{"formula": "ThCr2Si2-type BaRu₂As₂", "case": "-2.25% (001) biaxial strain, out-of-plane dimension fixed", "xc": "DFT-PBE", "electronic DOS in a window of about ±0.2 eV centered on the Fermi energy [states/eV per atom]": 0.411, "strain-induced change in total energy [meV/atom]": 16.70, "average in-plane stress (tensile positive) [GPa]": -5.568}
{"formula": "Al2 Li1 Pd1", "sg": "Fm-3m, cubic", "xc": "WC", "electronic DOS in a window of about ±0.2 eV centered on the Fermi energy [states/eV per atom]": 0.223, "mean magnitude of the group velocity on the Fermi surface [10⁵ m/s]": 10.87}
{"formula": "Al2 C1 N1 Ti4", "sg": "P-3m1, trigonal", "case": "+2.25% (0001) biaxial strain", "xc": "SCAN", "electronic DOS in a window of about ±0.2 eV centered on the Fermi energy [states/eV per atom]": 0.402}
{"formula": "diamond cubic Sn", "xc": "PW91", "electronic DOS in a window of about ±0.2 eV centered on the Fermi energy [states/eV per atom]": 0.061}
{"formula": "HfMoN2", "sg": "P-6m2", "case": "+2% biaxial strain in the (0001) plane, other dimensions held", "xc": "DFT-PBE", "electronic DOS in a window of about ±0.2 eV centered on the Fermi energy [states/eV per atom]": 0.673, "strain-induced change in total energy [meV/atom]": 16.28, "average in-plane stress (tensile positive) [GPa]": 11.91}
{"formula": "Cl2 Cu5 F3", "sg": "R-3m, rhombohedral", "case": "at 3 GPa", "xc": "DFT-PBEsol", "electronic DOS in a window of about ±0.2 eV centered on the Fermi energy [states/eV per atom]": 0.416}
{"formula": "In1 Sn5", "sg": "F222, orthorhombic", "case": "+2% (001) biaxial strain, out-of-plane dimension fixed", "xc": "DFT (LDA)", "electronic DOS in a window of about ±0.2 eV centered on the Fermi energy [states/eV per atom]": 0.535}
{"formula": "Pb1 Sn1", "sg": "R-3m, rhombohedral", "xc": "DFT-PBEsol", "electronic DOS in a window of about ±0.2 eV centered on the Fermi energy [states/eV per atom]": 0.518, "mean magnitude of the group velocity on the Fermi surface [10⁵ m/s]": 13.36, "relative energy E_rel (reference: P2/c structure) [meV/atom]": -37.60}
{"formula": "Ti2CuAl", "sg": "Pmmm", "case": "on the lattice of Mn2CuAl", "xc": "RPBE", "electronic DOS in a window of about ±0.2 eV centered on the Fermi energy [states/eV per atom]": 0.948, "mean magnitude of the group velocity on the Fermi surface [10⁵ m/s]": 2.929}
{"formula": "Ge1 S2 Sc2 Te2", "sg": "R3m, rhombohedral", "xc": "DFT (LDA)", "electronic DOS in a window of about ±0.2 eV centered on the Fermi energy [states/eV per atom]": 0.861}
{"formula": "Nb1 Pt2 S2 Te4", "sg": "P3m1, trigonal", "case": "+2% (0001) biaxial strain", "xc": "DFT-r2SCAN", "electronic DOS in a window of about ±0.2 eV centered on the Fermi energy [states/eV per atom]": 0.588}
{"formula": "L12 La3In", "sg": "Pm-3m", "xc": "DFT-r2SCAN", "electronic DOS in a window of about ±0.2 eV centered on the Fermi energy [states/eV per atom]": 1.382}
{"formula": "Mo1 Re1 S1 Se3", "sg": "P3m1, trigonal", "xc": "DFT-PBE", "electronic DOS in a window of about ±0.2 eV centered on the Fermi energy [states/eV per atom]": 0.568, "spin polarization ratio near the Fermi energy [%]": 6.94, "highest spin magnetic moment among all atomic sites [μB]": 0.163}
{"formula": "Hf1 S1 Te1", "sg": "P3m1, trigonal", "xc": "DFT (LDA)", "electronic DOS in a window of about ±0.2 eV centered on the Fermi energy [states/eV per atom]": 0.243, "mean magnitude of the group velocity on the Fermi surface [10⁵ m/s]": 3.959}
{"formula": "ordered Mg₀.₂₅Zn₀.₇₅S", "sg": "Pm-3m, cubic", "xc": "DFT (LDA)", "remark": "doubtful", "electronic DOS in a window of about ±0.2 eV centered on the Fermi energy [states/eV per atom]": 0.105}
{"formula": "S5 Ta1 V1", "sg": "I4mm, tetragonal", "case": "at 2 GPa", "xc": "DFT-PBE", "electronic DOS in a window of about ±0.2 eV centered on the Fermi energy [states/eV per atom]": 0.570}